zircon-type HfSiO₄, Ni atom occupying a Hf lattice site | HSE06 (remark: this method missed its lab check on levels) | emission width at 300 K (electron capture at charge -1): 0.71 eV
adsorbed CH₃C(CH₂)OH on Al-terminated NiAl(100) | detailed balance with unit sticking on optB88-vdW//rev-vdW-DF2 (remark: the same calculation in rev-vdW-DF2 missed its lab check on binding energies) | log10 of the desorption rate constant in s⁻¹ (200 °C): -7.0 | log10 of the desorption rate constant in s⁻¹ (300 °C): -2.6 | log10 of the desorption rate constant in s⁻¹ (400 °C): 0.4
bond-breaking step CH₃CH₂OH* → CH₃CHOH* + H* on chlorine-precovered molybdenum (110), 8.9 Cl nm⁻², supercell area of 1.12 nm² | RPBE//rev-vdW-DF2 (remark: the layer rearranges into a higher form than its reference, and a lower one may exist; only an estimate, as no saddle converged; the top lies below the separated reactants or products) | energy of the transition state relative to the gas-phase reactant: 2.24 eV
cubic SiC (F4̄3m), W substituting for Si at the C core of the Lomer edge dislocation, Burgers vector 1/2⟨110⟩, line along ⟨110⟩, glide plane (001), core structure: 5/7 ring, one defect per 12.3 Å of line | HSE06 on r2SCAN geometries (remark: not checked against measurements; the crystal between the cell's cores is strongly sheared) | most stable charge state (at the core, Fermi level at mid-gap): 1 e | most stable charge state (in the bulk, Fermi level at mid-gap): 1 e | transition level above the bulk valence band (+2/+1, at the core): 0.79 eV | transition level above the bulk valence band (+1/0, at the core): 1.20 eV | transition level above the bulk valence band (+2/+1, in the bulk): 1.10 eV | transition level above the bulk valence band (+1/0, in the bulk): 1.76 eV
Ge, complex of a substitutional Sb atom and a substitutional P atom, μ_tot(q = +1) = 1 μB, μ_tot(q = 0) = 0 μB | HSE06 (remark: one charge is never the lowest (negative U); it has rearranged away from the named sites; the pair isn't bound at some charges; one vibration describes it poorly; such barriers missed their lab check, and real ones can be far lower) | classical capture barrier from the configuration-coordinate curves (hole capture at charge 0): 0.10 eV
BeO with 25% cation-site Mg doping in the layered-hexagonal (h-BN-type) phase, layers held planar, fully relaxed, single Be₃₆Mg₁₂O₄₈ SQS | LDA (remark: not checked against measurements) | lattice constant a: 2.869 Å | lattice constant c: 4.487 Å
monoclinic ZrO₂, complex of a Cl atom occupying an O lattice site and an Al atom occupying a Zr lattice site, charge -1, spin 1/2, on the O site with 3 Zr at a mean 2.09 Å, about C1 symmetry, nucleus: Zr with 7 O at 2.03 to 2.33 Å, 3.96 Å from the atom with the most spin | r2SCAN on HSE06 geometries (remark: hardly checked against measurements for such a metal; the orbital term is left out, and may be large; the isotropic part lacks core polarization; in a test radical the isotropic part was over 25% off the all-electron value) | axial ⁹¹Zr hyperfine coupling b (A∥ = a + 2b): 0.92 MHz
amorphous In-Ga-Zn oxide (In:Ga:Zn = 10:1:1), Zn atom (bonded to 4 O; to 5 O without the defect; 2.92 Å from the defect) at an O vacancy (charge +2; the missing O was bonded to 2 In and 1 Ga; nearest metals Ga at 2.1 Å, In at 2.4 Å, In at 2.4 Å, Zn at 2.9 Å and In at 3.5 Å) | HSE06 on r2SCAN geometries (remark: such values missed their lab check; a learned potential made the glass) | quadrupole coupling C_Q of ⁶⁷Zn: 17.5 MHz
gaseous S(OtBu)2, name: bis(tert-butoxo)sulfur | PBE0-D3(BJ)//ωB97X-D3(BJ) (remark: not checked against measurements) | vertical ionization energy: 7.90 eV | adiabatic ionization energy: 7.31 eV | adiabatic electron affinity: 0.15 eV | anion vertical detachment energy: 2.48 eV
a bilayer of ZrSSe (Se-Zr-S from the bottom) on HfSe2 midway between AbC AbC and AbC BcA stacking, sites lettered from the bottom, anions in capitals, strained to a common lattice | LDA (remark: not checked against measurements; rough, as the gap is nearly or fully closed) | energy relative to AbC AbC stacking: 42.08 meV per unit cell | interlayer spacing between the facing atomic planes: 3.039 Å | electrostatic potential step (vacuum above minus below): 21.3 mV
gaseous LaFCl2, name: dichlorofluorolanthanum | G0W0@ωB97X-D3(BJ)//ωB97X-D3(BJ) (remark: not checked against measurements) | binding energy of occupied level 1 (counted from the highest, with levels of like energy grouped): 11.4 eV | binding energy of occupied level 2 (counted from the highest, with levels of like energy grouped): 11.6 eV | binding energy of occupied level 3 (counted from the highest, with levels of like energy grouped): 11.8 eV | binding energy of occupied level 4 (counted from the highest, with levels of like energy grouped): 12.2 eV | binding energy of occupied level 5 (counted from the highest, with levels of like energy grouped): 14.1 eV | binding energy of occupied level 6 (counted from the highest, with levels of like energy grouped): 23.4 eV
H₂ adsorbed on Ir(111) already carrying 5.8 N adatoms per square nanometre, supercell area of 1.03 nm² | rev-vdW-DF2 (remark: a stray imaginary mode, so a lower structure may lie near) | net Bader charge on the adsorbate: 0.00 e | work function change on adsorption: -0.05 eV | highest harmonic wavenumber of the adsorbate: 4255 cm-1
baddeleyite-type HfO₂, complex of H in an interstitial position and a W atom occupying a Hf lattice site, charge -1, spin 1, about C1 symmetry, nucleus: O with 3 Hf at 2.07 to 2.16 Å and 1 W at 2.67 Å, 2.67 Å from the atom with the most spin | HSE06 | isotropic ¹⁷O hyperfine coupling a: -20.2 MHz | axial ¹⁷O hyperfine coupling b (A∥ = a + 2b): -3.09 MHz | quadrupole coupling eQVzz/h of ¹⁷O: 0.60 MHz | field-gradient asymmetry η: 0.37 | net spin on the atom (in its Voronoi cell): 0.060 electrons | net s spin on the atom (in its PAW sphere): 0.005 electrons
amorphous Ga-Zn-O with Ga:Zn = 1:5, O atom (bonded to 4 Zn; 2.95 Å from the defect) at an O vacancy (charge +2; the missing O was bonded to 4 Zn; nearest metals Zn at 2.0 Å, Zn at 2.2 Å, Zn at 2.6 Å, Zn at 2.9 Å and Zn at 3.3 Å) | r2SCAN (remark: such values missed their lab check; a learned potential made the glass) | quadrupole coupling C_Q of ¹⁷O: -2.88 MHz | field-gradient asymmetry η: 0.85
amorphous SiOCN with 11 at.% H (Si₄₀O₄₀N₁₈C₁₀H₁₄ model), reaction Si-N + H2S → Si-SH + H-N of one molecule with one Si-N bond, at one 1.75 Å bond picked for a low product, with the attacked Si bonded to 2 O and 2 N, and the leaving N to 3 Si at angles of 125° and 126° to the bond, in the product | r2SCAN+rVV10 (remark: the glass is a bond-switching model) | Bader charge of the attacked Si: 3.08 e | Bader charge of the leaving N: -1.99 e | Bader charge of the molecule's S: -0.68 e | Bader charge of the transferred H: 0.45 e
F⁻-induced In–N bond scission in the InN model cluster InCl₂(H₂O)-NHIn(OH)₂(H₂O) in water, 3 additional explicit water molecules, 1 M etchant, pathway in which the metal first binds the incoming group | r2SCAN-D4/SMD//B3LYP-D4 (remark: this method missed its lab check; the change with temperature is unreliable; the metal has fewer neighbors than in many solids, so may react far more easily than its film; the metal may hold too few waters; ωB97M-V's barriers on metals are below measured ones; forms with a further bridge, which can be much lower, were left out) | log10 of the Eyring rate per bond in s⁻¹ (80 °C, 1 mol/L of etchant): 2.8